| formula | case | method | remark | result |
|---|---|---|---|---|
| Ca3Hf2O7 (Ruddlesden-Popper) | Cmc21 symmetry, no applied stress, a ≤ b in the frame of the ideal RP cell | r2SCAN+rVV10 | not checked against measurements | mean bond angle at the anions that join octahedra 146.9 degrees; largest deviation of a cell angle from 90° 1.6 degrees |
| perovskite CaTiO3 with 2 La for Ca and 1 Ca vacancy in 8 formula units | lowest arrangement found, stress-free, space group Pmm2, pseudocubic axes a ≤ b ≤ c | LDA | not checked against measurements; the perovskite cell's tilts and polarity may come from its cation order | mean bond angle at the anions that join octahedra 155.4 degrees |
| perovskite modification of LaAlO3 | stress-free, space group Imma, pseudocubic axes a ≤ b ≤ c | r2SCAN+rVV10 | not checked against measurements; its symmetry isn't settled | mean bond angle at the anions that join octahedra 171.1 degrees; largest deviation of a cell angle from 90° 0.1 degrees |
| Ba3Ti2O7 (Ruddlesden-Popper) | stress-free, space group Fmm2, the ideal Ruddlesden-Popper cell's axes a ≤ b | GGA-PBEsol | not checked against measurements | mean bond angle at the anions that join octahedra 175.4 degrees; largest deviation of a cell angle from 90° 0.1 degrees |